{"formula": "Pt4Au", "sg": "C2/m", "xc": "PBEsol", "density of states N(E) averaged over approximately EF ± 0.4 eV [states/eV per atom]": 1.244, "ω_max(Γ) of the simulation cell [cm-1]": 191.8}